Simulation summary

Compound, Space group, Case, Method, Result, observed
delafossite CoO2Pd, R-3m, -, r²SCAN, cell parameter a 2.830 Å; unit-cell parameter c 17.76 Å, "a = 2.83, c = 17.743 Å (delafossite)"
NWZr, P4/nmm, "neutral Zr monovacancy (V_Zr), periodic cell with 24 atoms", r²SCAN, maximum host-atom displacement 0.183 Å, -
Pd3Sb2 (010) surface, Ibam, thickness t = 10.9 Å, PBEsol, specific surface energy 0.73 J/m2, -
Ba4O10Ti3, Fmm2, "substitutional Hf on the Ti site (Hf_Ti) (site 1 of 2), on 1 of 6 sublattice sites", HSE06, cell parameter a 5.717 Å; length of lattice vector b 29.25 Å; unit-cell parameter c 5.737 Å; mean dopant–neighbour distance over the 6 closest atoms 2.084 Å; relative change in mean atomic volume 1.561 %, -